RPBE//rev-vdW-DF2 predicts that AlCpI2 adsorbed on Al/Rh-terminated RhAl(110) (remark: the same calculation in rev-vdW-DF2 missed its lab check; some starts fell apart, so it may be short-lived) has an adsorption energy (negative if bound) of -0.98 eV and a formation energy (against Al(s), CH4(g), HI(g) and H2(g)) of 3.64 eV. DFT-r2SCAN gives N at the (10-13)[1-210] symmetric tilt grain boundary in hcp Ru (interstitial, 2.25 solute atoms per nm²) a shortest N-Ru distance of 1.93 Å, a Bader charge of the N solute of -1.06 e and an expansion normal to the boundary, relative to the clean one of 0.10 Å. scalar-relativistic MP2 gives the P + Sn system (two neutral atoms in free space) (lowest state identified, atoms colliding head-on, vs. initial relative kinetic energy) (remark: not checked against measurements) a distance of closest approach (at 1000 eV) of 0.561 Å and a distance of closest approach (at 3000 eV) of 0.3793 Å. LAK on r²SCAN geometries gives a Ga atom (bonded to 4 O; 3.75 Å from the defect) at interstitial H (charge -1; as H on metal; nearest metals In at 1.9 Å, In at 2.1 Å, Ga at 3.1 Å, Ga at 3.1 Å and Zn at 3.4 Å) in amorphous InGaZnO4 of low density (5.24 g/cm³) (remark: such values missed their lab check; a learned potential made the glass; usually not the lowest form at this charge) a quadrupole coupling C_Q of ⁷¹Ga of -8.9 MHz. BEEF-vdW on rescaled rev-vdW-DF2 geometries gives substitutional Pd at the Al site 2.1 Å below the Al/Ni-terminated NiAl(110) surface (remark: the same calculation in rev-vdW-DF2 missed its lab check on pure metals) a substitution energy (Pd taken from solid Pd, Al returned to solid Al) of 1.05 eV and a segregation energy (from the like site 4.2 Å deep, negative if this site is favored) of 0.18 eV. HSE06 on r²SCAN geometries gives an O atom (bonded to 1 In and 2 Zn; to 1 In and 3 Zn without the defect; 1.82 Å from the defect) at an O vacancy (charge +2; the missing O was bonded to 1 In and 2 Zn; nearest metals In at 2.1 Å, Zn at 2.3 Å, Zn at 3.0 Å, Ga at 3.3 Å and Zn at 3.4 Å) in a-In–Ga–Zn–O with cation ratio In:Ga:Zn = 1:3:6 (remark: such values missed their lab check; a learned potential made the glass) a quadrupole coupling C_Q of ¹⁷O of -4.94 MHz. ωB97X-D3(BJ) gives the reactant complex of the gas-phase oxidative addition Pt(CH3)2 + H2O → PtH(CH3)2(OH) (singlet) a O-H distance (bond that the reaction breaks) of 0.97 Å, a O-H Mayer bond order (bond that the reaction breaks) of 0.97, a Pt-O distance (bond that the reaction forms) of 2.28 Å, a Pt-O Mayer bond order (bond that the reaction forms) of 0.21, a Pt-H distance (bond that the reaction forms) of 2.72 Å and a Pt-H Mayer bond order (bond that the reaction forms) of 0.00. transition-state theory on r²SCAN+rVV10 predicts that the reaction O-H* + AlH3(NMe3) → O-AlH2(NMe3)* + H2 (AlH3(NMe3) = trihydrido(trimethylamine)aluminium) on methylated a-SiO₂ (SiOCH model) with 2.8 Si-CH₃ and 1.4 OH per nm² (supercell area 1.45 nm², p_gas = 10 Pa) (remark: this method missed its lab check on sticking probabilities; one patch of a glass that a learned potential made; the slab may have a lower form) has a log10 of the net rate per site in s⁻¹, ignoring competing reactions (150 °C) of 3.0, a log10 of the net rate per site in s⁻¹, ignoring competing reactions (250 °C) of 2.3, a log10 of the net rate per site in s⁻¹, ignoring competing reactions (350 °C) of 1.9 and a log10 of the net rate per site in s⁻¹, ignoring competing reactions (450 °C) of 1.5.